DFT results

Calculations on Al on Ge's site in Cu2CdGeTe2S2 [C2] with r2SCAN with HSE06 band edges yield an acceptor ionization energy (0/1-) of 0.04 eV and an acceptor level (0/1-) below E$_{c}$ of 1.01 eV.

Calculations on the (221) surface of BiMg2O2(PO4) [Cmcm] (ending in O over O, from the bulk band edges) with r2SCAN meta-GGA yield an ionization energy of 7.26 eV.

Calculations on Er on Na's site in NaErS2 [R-3m] (in the growth that favours it most) with r2SCAN with HSE06 band edges (remark: further charges may be stable) yield a defect formation enthalpy with the Fermi energy at midgap of -1.98 eV.

With r2SCAN+rVV10 with HSE06 band edges, we obtain for Mg vacancy in MgHgZn2Se4 [I-42m] (remark: further charges may be stable) an unpaired-electron count n$_{unp}$ at a net charge of +2 of 0.00, an unpaired-electron count n$_{unp}$ at a net charge of 0 of 0.00, an unpaired-electron count n$_{unp}$ at a net charge of -1 of 1 and an unpaired-electron count n$_{unp}$ at a net charge of -2 of 0.00.

Calculations on a (10$\bar{1}$) slab of BaSe$_{2}$ (barium diselenide) [C2/c] (Se termination above Ba, from the bulk band edges) with r2SCAN+rVV10 yield an ionization energy of 5.02 eV.

With r2SCAN+rVV10 with HSE06 band edges, we obtain for the Al$_\text{Ge}$ defect in AgInGeTe$_{4}$ [I$\bar{4}$] (in the growth that favours it most) a defect formation energy of the 0 charge state for E$_{F}$ at the valence band edge of 0.69 eV and a defect formation energy of the -1 charge state for E$_{F}$ at the valence band edge of 0.72 eV.

With r2SCAN meta-GGA, we obtain for the (011) beta-calcium metaphosphate surface (O termination above O (out of CaO), Ca, Ca (out of CaO), PO$_{3}$, 2 O, P and 3 O) an out-of-plane displacement of outer oxygen atoms (positive away from the slab centre) of 0.04 Å.

Calculations on a statistically disordered mixed crystal of Nb$_{0.5}$Ta$_{0.5}$S$_{2}$ [P6$_{3}$/mmc] with HSE06 hybrid DFT yield a theoretical energy gap of 0.50 eV.

With HSE06 hybrid DFT, we obtain for the (Sr$_\text{Hf}$–Mg$_\text{Hf}$) defect complex in monoclinic hafnium oxide [P2$_{1}$/c] (remark: the host may rearrange around Mg_Hf–Sr_Hf(0); the host may rearrange around Mg_Hf–Sr_Hf(-2)) a transition level (0/2-) above E$_{v}$ of 1.20 eV and a transition level (0/2-) below E$_{c}$ of 4.49 eV.

With r2SCAN with HSE06 band edges, we obtain for the Ga$_\text{i}$ defect in Ga$_{4}$SnO$_{7}$ (gallium tin oxide) [Pmn2$_{1}$] (remark: further charges may be stable) a triple donor level (3+/2+) above E$_{v}$ of 1.41 eV, a triple donor level (3+/2+) below E$_{c}$ of 2.49 eV, a double donor level (2+/1+) above E$_{v}$ of 2.52 eV and a double donor level (2+/1+) below E$_{c}$ of 1.39 eV.

With r2SCAN+rVV10 with HSE06 band edges, we obtain for Sb vacancy in CdSbP [C2] a donor level (1+/0) above E$_{v}$ of 0.70 eV and a donor ionization energy (1+/0) of 0.01 eV.

With r2SCAN+rVV10, we obtain for a statistically disordered mixed crystal of ZnSn(Sb$_{0.25}$P$_{0.75}$)$_{2}$ [I$\bar{4}$2d] a mean nearest-neighbour Zn–Sb distance of 2.60 Å, a mean nearest-neighbour Zn–P distance of 2.39 Å, a mean nearest-neighbour Sn–Sb distance of 2.76 Å and a mean nearest-neighbour Sn–P distance of 2.54 Å.

With r2SCAN meta-GGA, we obtain for the (010) surface of Ba2Ge [Pnma] (ending in Ba2Ge over Ba2Ge) a surface formation energy of 0.52 J/m².

Calculations on C on N's site in Si2ON2 [Cmc21] with r2SCAN with HSE06 band edges yield a donor level (1+/0) above E$_{v}$ of 0.33 eV, a donor ionization energy (1+/0) of 6.28 eV, an acceptor ionization energy (0/1-) of 2.79 eV and an acceptor level (0/1-) below E$_{c}$ of 3.82 eV.

With r2SCAN meta-GGA, we obtain for the (001) surface of Ba3B6O11F2 [P21] (ending in BaO over BO) a surface formation energy of 0.76 J/m².

Calculations on the V$_\text{B}$ defect in gamma-bismuth triborate (site 4e at 0.32 0.66 0.79) with r2SCAN with HSE06 band edges yield a transition level (3+/1+) above E$_{v}$ of 0.77 eV, a transition level (3+/1+) below E$_{c}$ of 4.16 eV, a donor level (1+/0) above E$_{v}$ of 1.48 eV and a donor ionization energy (1+/0) of 3.45 eV.